compound  symmetry  case  method  result  observed
TaLuO₄  Pc  -  GGA-PBE  lattice constant a 5.188 Å; lattice constant b 5.109 Å; lattice constant c 5.590 Å; density 9.450 g/cm³; mean distance to the nearest neighbour 1.968 Å; β of the conventional cell 95.07 °  TaLuO4 (phase not stated): density = 9.75 g/cm³
SnVSe₄  P3̄m1  biaxial ε∥ = +1.5%, (0001) plane  PBE+D3(BJ)  lattice constant a 3.703 Å; lattice constant c 11.44 Å; density 5.932 g/cm³; mean distance to the nearest neighbour 2.624 Å; shortest distance from V to its first shell of neighbours 2.555 Å; longest distance from V to its first shell of neighbours 2.555 Å  -
NbSSe  R3m  +1.6% biaxial strain in the (0001) plane  PBE+D3(BJ)  lattice constant a 3.413 Å; lattice constant c 18.03 Å; density 5.586 g/cm³; mean distance to the nearest neighbour 2.518 Å; shortest distance from S to its first shell of neighbours 2.468 Å; longest distance from S to its first shell of neighbours 2.468 Å  -
ordered PdGe₀.₅Si₀.₅  P2₁  biaxial ε∥ = +2.4%, (001) plane  GGA-PBEsol  lattice constant a 5.083 Å; lattice constant b 4.832 Å; lattice constant c 4.929 Å; density 8.671 g/cm³; mean distance to the nearest neighbour 2.507 Å; shortest distance from Pd to its first shell of neighbours 2.458 Å  -
ZrTaNbN3  Imm2  -  GGA-PBE  lattice constant a 3.143 Å; lattice constant b 4.472 Å; lattice constant c 9.584 Å; density 10.04 g/cm³; mean distance to the nearest neighbour 2.211 Å; shortest distance from Nb to its first shell of neighbours 2.234 Å  -
MoWS₂Te₂  P6̄m2  -  rVV10  lattice constant a 3.386 Å; lattice constant c 13.43 Å; density 7.460 g/cm³; mean distance to the nearest neighbour 2.608 Å  -
SnSSe  P3m1  -1.2% axial strain in the [11̄00] direction  PBE+D3(BJ)  lattice constant a 3.723 Å; lattice constant c 17.80 Å; density 5.318 g/cm³; mean distance to the nearest neighbour 2.636 Å; shortest distance from S to its first shell of neighbours 2.588 Å; longest distance from S to its first shell of neighbours 2.612 Å  -
ordered CuS₀.₅Se₀.₅  P3m1  -  GGA-PBEsol  lattice constant a 3.825 Å; lattice constant c 16.80 Å; density 5.572 g/cm³; mean distance to the nearest neighbour 2.265 Å  -